Formula; Symmetry; System; Theory; Remark; Result
CuBS2; I-42d; copper self-interstitial; r²SCAN with HSE06 band edges; -; "zero-phonon transition energy for hole capture by the q = -1 defect 2.03 eV; lattice relaxation energy for hole capture by the -1 charge state 0.31 eV; average phonon energy ⟨ħω⟩ for hole trapping at a defect of charge -1 43 meV; classical hole capture barrier from the configuration coordinate diagram (initial charge -1) 2.42 eV; emission peak energy for radiative hole capture in charge state -1 1.72 eV; FWHM at room temperature of the luminescence from hole capture by a centre of charge -1 0.33 eV"
SrCaTeSe; R3m; Sr vacancy; r²SCAN+rVV10 with HSE06 band edges; -; "ZPL of the conduction-band-to-defect transition (initial charge state -1) 1.63 eV; Franck–Condon shift for electron capture at charge -1 0.36 eV; mean phonon energy Eph for capture of an electron by the -1 charge state 19 meV; lower limit of the Huang-Rhys parameter for electron capture at q = -1 18.4; classical barrier for nonradiative electron capture in the -1 charge state 1.12 eV; luminescence band maximum for radiative capture of an electron by the defect with charge -1 1.27 eV"
Li2HfO3; C2/c; hafnium vacancy defect; r²SCAN with HSE06 band edges; -; "ZPL of the conduction-band-to-defect transition (initial charge state -3) 3.70 eV; Franck–Condon shift for electron capture at charge -3 1.69 eV; mean phonon energy Eph for capture of an electron by the -3 charge state 54 meV; lower limit of the Huang-Rhys parameter for electron capture at q = -3 31.0; classical barrier for nonradiative electron capture in the -3 charge state 0.60 eV; luminescence band maximum for radiative capture of an electron by the defect with charge -3 2.01 eV"
Li2PdO2; Immm; interstitial Li; r²SCAN with HSE06 band edges; further charges may be stable; "zero-phonon transition energy for hole capture by the q = 0 defect 2.16 eV; lattice relaxation energy for hole capture by the 0 charge state 0.81 eV; average phonon energy ⟨ħω⟩ for hole trapping at a defect of charge 0 63 meV; Huang–Rhys factor S (lower bound, hole capture, q = 0) 12.9; classical hole capture barrier from the configuration coordinate diagram (initial charge 0) 0.57 eV; emission peak energy for radiative hole capture in charge state 0 1.35 eV"
CaZrV2O8; I-4m2; lithium at the calcium position; r²SCAN with HSE06 band edges; -; "ZPL of the conduction-band-to-defect transition (initial charge state 0) 3.18 eV; Franck–Condon shift for electron capture at charge 0 0.80 eV; mean phonon energy Eph for capture of an electron by the 0 charge state 75 meV; lower limit of the Huang-Rhys parameter for electron capture at q = 0 10.6; classical barrier for nonradiative electron capture in the 0 charge state 1.77 eV; luminescence band maximum for radiative capture of an electron by the defect with charge 0 2.38 eV"
GaS; P-6m2; As on S's site, site 2i at 2/3 1/3 0.15; r²SCAN+rVV10 with HSE06 band edges; -; "ZPL of the conduction-band-to-defect transition (initial charge state 0) 1.89 eV; Franck–Condon shift for electron capture at charge 0 0.35 eV; mean phonon energy Eph for capture of an electron by the 0 charge state 23 meV; lower limit of the Huang-Rhys parameter for electron capture at q = 0 15.5; classical barrier for nonradiative electron capture in the 0 charge state 1.71 eV; luminescence band maximum for radiative capture of an electron by the defect with charge 0 1.54 eV"
Bi3InO6; R-3; oxygen vacancy defect, site 18f at 0.06 0.2 0.39; r²SCAN with HSE06 band edges; further charges may be stable; "zero-phonon transition energy for hole capture by the q = 0 defect 1.76 eV; lattice relaxation energy for hole capture by the 0 charge state 0.75 eV; average phonon energy ⟨ħω⟩ for hole trapping at a defect of charge 0 38 meV; classical hole capture barrier from the configuration coordinate diagram (initial charge 0) 0.34 eV; emission peak energy for radiative hole capture in charge state 0 1.01 eV; FWHM at room temperature of the luminescence from hole capture by a centre of charge 0 0.50 eV"
zinc-blende ZnSe; F-43m; W on Zn's site; r²SCAN with HSE06 band edges; -; "zero-phonon transition energy for hole capture by the q = +1 defect 1.25 eV; lattice relaxation energy for hole capture by the +1 charge state 0.43 eV; average phonon energy ⟨ħω⟩ for hole trapping at a defect of charge +1 22 meV; Huang–Rhys factor S (lower bound, hole capture, q = +1) 19.7; classical hole capture barrier from the configuration coordinate diagram (initial charge +1) 0.40 eV; emission peak energy for radiative hole capture in charge state +1 0.82 eV"
NaSmSe2; R-3m; selenium self-interstitial; r²SCAN+rVV10 with HSE06 band edges; further charges may be stable; "ZPL of the conduction-band-to-defect transition (initial charge state +2) 2.11 eV; Franck–Condon shift for electron capture at charge +2 1.14 eV; mean phonon energy Eph for capture of an electron by the +2 charge state 16 meV; lower limit of the Huang-Rhys parameter for electron capture at q = +2 72.3; classical barrier for nonradiative electron capture in the +2 charge state 0.20 eV; luminescence band maximum for radiative capture of an electron by the defect with charge +2 0.97 eV"
zinc-blende GeSi; F-43m; interstitial Si; r²SCAN with HSE06 band edges; -; "zero-phonon transition energy for hole capture by the q = +1 defect 0.58 eV; lattice relaxation energy for hole capture by the +1 charge state 0.07 eV; emission peak energy for radiative hole capture in charge state +1 0.51 eV; FWHM at room temperature of the luminescence from hole capture by a centre of charge +1 0.14 eV"
chalcopyrite AgAlSe2; I-42d; Al on Se's site; r²SCAN with HSE06 band edges; -; "zero-phonon transition energy for hole capture by the q = 0 defect 1.24 eV; lattice relaxation energy for hole capture by the 0 charge state 0.48 eV; average phonon energy ⟨ħω⟩ for hole trapping at a defect of charge 0 15 meV; classical hole capture barrier from the configuration coordinate diagram (initial charge 0) 0.30 eV; emission peak energy for radiative hole capture in charge state 0 0.76 eV; FWHM at room temperature of the luminescence from hole capture by a centre of charge 0 0.38 eV"
BaPr2Sc2O7; P42/mnm; praseodymium vacancy defect; r²SCAN with HSE06 band edges; further charges may be stable; "ZPL of the conduction-band-to-defect transition (initial charge state -2) 3.65 eV; Franck–Condon shift for electron capture at charge -2 1.21 eV; mean phonon energy Eph for capture of an electron by the -2 charge state 53 meV; lower limit of the Huang-Rhys parameter for electron capture at q = -2 22.9; classical barrier for nonradiative electron capture in the -2 charge state 1.24 eV; luminescence band maximum for radiative capture of an electron by the defect with charge -2 2.44 eV"